DFT results

crystal; space group; functional; remark; enthalpy of formation [eV/atom]
V2Fe; P-3m1; LDA; -; -0.25
Rh9MoCr2; P-3m1; PBEsol; -; -0.15
InRu2Nb; Fm-3m; optB88-vdW; doubtful: it includes the strain energy of another functional's geometry; -0.21
ZnHg3Se2STe; Pm; HSE06; -; -0.39